First-principles data

r²SCAN+rVV10 gives monoclinic N1 Sr4 Zn1 (space group C2/m) a bare plasma frequency ωpl of 1.18 eV, a root-mean-square Fermi velocity of 2.03 ×10⁵ m/s, an electrical resistivity times electron MFP of 77.0 ×10⁻¹⁶ Ω m², a smallest principal plasma frequency of 0.89 eV, a largest principal plasma frequency of 1.38 eV and a best-axis ρλ of 52.4 ×10⁻¹⁶ Ω m².

r2SCAN meta-GGA gives tetragonal Ca4 Sr1 Zn1 (space group P4/mmm) a bare plasma frequency ωpl of 2.70 eV, a root-mean-square Fermi velocity of 4.23 ×10⁵ m/s, an electrical resistivity times electron MFP of 33.0 ×10⁻¹⁶ Ω m², a smallest principal plasma frequency of 1.20 eV, a largest principal plasma frequency of 3.19 eV and a best-axis ρλ of 24.7 ×10⁻¹⁶ Ω m².

r2SCAN meta-GGA gives orthorhombic Ga1 N1 Y3 (space group Cmcm) a bare plasma frequency ωpl of 2.21 eV, a root-mean-square Fermi velocity of 3.31 ×10⁵ m/s, an electrical resistivity times electron MFP of 41.9 ×10⁻¹⁶ Ω m², a smallest principal plasma frequency of 0.77 eV, a largest principal plasma frequency of 3.62 eV and a best-axis ρλ of 17.9 ×10⁻¹⁶ Ω m².